Calculated properties

Q: What does PET-OMAD-S (machine-learned potential) give for tetragonal W5Ta in No. 123 (+2% biaxial (001) strain at constant perpendicular cell length)?
A: The ΔE vs. the undeformed cell is 23.39 meV atom⁻¹ and the average in-plane stress (tensile positive) is 11.26 GPa.

Q: What does WC give for orthorhombic Na2AuBi in No. 63?
A: The E_f is -0.3 eV atom⁻¹.

Q: What does PBEsol give for tetragonal CsSn2Br5 in No. 140 (+1.5% axial strain in the [110] direction) (remark: doubtful)?
A: The electron band mass is 0.40 m0.

Q: What does PBEsol give for tetragonal MoAl2 in No. 139?
A: The lowest optical phonon frequency at Γ (imaginary shown as negative) is 246.6 cm-1.

Q: What does LDA give for ZrMoWO8 in Cm (at 3 GPa)?
A: The average volume per atom is 13 Å³/atom.

Task: estimate the PBEsol result for NaCaAs in F-43m.
Answer: electron band mass 0.18 m0

Task: estimate the r2SCAN result for Co4CuAl5 in R-3m (+3% biaxial strain in the (0001) plane, other dimensions held).
Answer: density of states within about 0.2 eV of the Fermi energy 0.613 states/eV per atom, ΔE vs. the undeformed cell 27.92 meV atom⁻¹ and average in-plane stress (tensile positive) 12.01 GPa

Q: What does HSE06 give for rhombohedral HgZnSe2 in No. 160?
A: The unit-cell edge length a is 4.194 Å, the unit-cell edge length c is 20.67 Å, the density ρ is 6.707 g cm⁻³ and the mean NN distance is 2.522 Å.